First-principles data

Within r2SCAN meta-GGA, a Sb(Co) center in L12 Co3V (substitution level 1/24) is found to have a substitution energy of 0.82 eV.

Within SOGGA, an Al(Si) center (3-fold site) in orthorhombic CoCeSi2 (Cmcm) (substitution level 1/16) is found to have a substitution energy of 1.20 eV.

Within MS1, Se substituting for Sn in chalcopyrite CdSnP2 (I-42d) (1 in 8) (remark: doubtful: it includes the strain energy of another functional's geometry) is found to have a substitution energy of 2.60 eV.

Within vdW-DF-C09, a Sb(Se) center (site 2 of 5) in trigonal Zn2Cd4Se5Te (P3m1) (substitution level 1/15) (remark: doubtful: it includes the strain energy of another functional's geometry) is found to have a substitution energy of 2.14 eV.

Within MACE-MPA-0 (machine-learned potential), a Mo(Ru) center in monoclinic CoRu2Sc3 (C2/m) (substitution level 1/8) (remark: doubtful) is found to have a substitution energy of 1.95 eV.

Within PET-OMAD-S (machine-learned potential), a Ba(Sr) center in tetragonal Ga10PdSr2 (I4/mmm) (substitution level 1/4) is found to have a substitution energy of -0.05 eV.

A Ru(Ti) center in B11 AuTi (substitution level 1/16) was studied in r²SCAN+SOC (remark: doubtful: it includes the strain energy of another functional's geometry), where its substitution energy equals 1.14 eV.

An I(Se) center in tetragonal Zn2HgMgSe4 (I-42m) (substitution level 1/16) was studied in HSE06 hybrid DFT (remark: doubtful: it includes the strain energy of another functional's geometry), where its substitution energy equals 1.64 eV.

A Cd(Al) center (9-fold site) in tetragonal Al5Pd (I4/mcm) (substitution level 1/40) was studied in DFT (PBEsol), where its substitution energy equals 0.41 eV.

An As(Mo) center in 3R-MoS2 (R3m) (substitution level 1/16) was studied in PET-OMat-S+D3(BJ) (machine-learned potential), where its substitution energy equals 4.99 eV.

A Zn(Au) center in tetragonal Au2Y (I4/mmm) (substitution level 1/18) was studied in PET-OMat-S (machine-learned potential), where its substitution energy equals 0.74 eV.

A H(O) center (site 1 of 4) in orthorhombic ScLa3O6 (Cmc21) (substitution level 1/24) was studied in DFT (PBEsol) (remark: doubtful: the cells may differ in a second way, such as a distortion that only some of them made, so their differences needn't come from the stated change), where its substitution energy equals 5.72 eV.

Within r²SCAN+D3(BJ), a S(F) center in cubic ZnCaRb2F6 (Fm-3m) (substitution level 1/24) (remark: doubtful: it includes the strain energy of another functional's geometry) is found to have a substitution energy of 6.22 eV.

Within r2SCAN meta-GGA, a Lu(Ta) center in theta-TaN (P-6m2) (substitution level 1/18) is found to have a substitution energy of 1.09 eV.

A Mg(Bi) center in rhombohedral GeBi2Te4 (R-3m) (substitution level 1/8) was studied in HSE06 hybrid DFT (remark: doubtful: it includes the strain energy of another functional's geometry), where its substitution energy equals -0.77 eV.

A Be(Ni) center in tetragonal Al2NiO4 (I41/amd) (substitution level 1/4) was studied in DFT (PBEsol), where its substitution energy equals -4.28 eV.

A Ti(V) center (site 1 of 5) in monoclinic RuV11 (C2/m) (substitution level 1/22) was studied in SevenNet-l3i5 (machine-learned potential), where its substitution energy equals 0.19 eV.

A Pb(In) center in monoclinic InLa2SrN (P2/m) (substitution level 1/6) was studied in r2SCAN meta-GGA, where its substitution energy equals -0.77 eV.

A Cd(Li) center in LiNbO3-type TaLiO3 (substitution level 1/8) was studied in PET-OMat-S+D3(BJ) (machine-learned potential), where its substitution energy equals 3.31 eV.

Pb substituting for Mn in MnCo2Al (Fm-3m) (1 in 8) was studied in r2SCAN meta-GGA, where its substitution energy equals 2.88 eV.

Within HSE06 hybrid DFT, Si substituting for Ga (8-fold site) in Y3Ir2Ga9 (C2/m) (1 in 18) is found to have a substitution energy of 0.36 eV.

Within rev-vdW-DF2, a Te(Sb) center (site 2 of 4) in monoclinic In8PAs3Sb4 (Cm) (substitution level 1/12) (remark: doubtful: it includes the strain energy of another functional's geometry) is found to have a substitution energy of -0.48 eV.

A Sc(Y) center (next to 6 Te) in orthorhombic PtY5Te4 (Fmmm) (substitution level 1/15) was studied in PET-OMat-S (machine-learned potential), where its substitution energy equals 0.55 eV.

Within HSE06 hybrid DFT, a Sc(Hf) center (13-fold site) in tetragonal Hf5Te4 (I4/m) (substitution level 1/15) is found to have a substitution energy of -0.57 eV.

Within r2SCAN meta-GGA, P substituting for O (next to 1 Mg and 3 Nb) in Mg3Nb6O11 (P-3m1) (1 in 22) (remark: doubtful) is found to have a substitution energy of 5.64 eV.

An Al(Hg) center (site 2 of 2) in orthorhombic Zn4Hg3CdTe8 (Pmm2) (substitution level 1/6) was studied in DFT-LDA, where its substitution energy equals 0.16 eV.

Within r2SCAN meta-GGA, a Pb(Zr) center (site 2 of 2) in rhombohedral Zr2HfSrN4 (R3m) (substitution level 1/8) is found to have a substitution energy of 6.74 eV.

Within HSE06 hybrid DFT, a W(Zr) center in tetragonal ZrCo2Si2 (I4/mmm) (substitution level 1/5) is found to have a substitution energy of 3.62 eV.

A Mo(Hf) center in rhombohedral Hf2PSe2 (R-3m) (substitution level 1/14) was studied in r²SCAN+D3(BJ) (remark: doubtful), where its substitution energy equals 2.63 eV.

Si substituting for Ga (next to 6 Co and 2 Fe) in FeCo5Ga6 (C2/m) (1 in 12) was studied in PET-MAD-S 1.6 (machine-learned potential), where its substitution energy equals -0.58 eV.

A Hf(Ag) center in CuAl2-type In2Ag (substitution level 1/8) was studied in r²SCAN+D3(BJ)+SOC, where its substitution energy equals 0.34 eV.

Within DFT (PBEsol), Bi substituting for Sn in HfPd9Sn2 (P4/mmm) (1 in 4) is found to have a substitution energy of 1.23 eV.